DFT results

* ScPt2Al3 in P6/mmm, on the lattice of YPt2Al3: hybrid DFT (HSE06) average DOS within approximately ±0.2 eV of the Fermi level 0.383 states/eV per atom
* BaMgGa3 in I-4m2: DFT (r2SCAN) average DOS within approximately ±0.2 eV of the Fermi level 0.342 states/eV per atom
* NiInCu2 in I-4m2: r2SCAN+rVV10 average DOS within approximately ±0.2 eV of the Fermi level 0.435 states/eV per atom, average vF 7.453 10⁵ m/s, direction-averaged ωp 7.351 eV, unscreened plasma energy in the basal plane 6.980 eV, c-axis unscreened plasma energy 8.043 eV, ρ × λ (directional average) 7.454 10⁻¹⁶ Ω m²
* AgNiP in F-43m: DFT (LDA) average DOS within approximately ±0.2 eV of the Fermi level 0.615 states/eV per atom, average vF 6.237 10⁵ m/s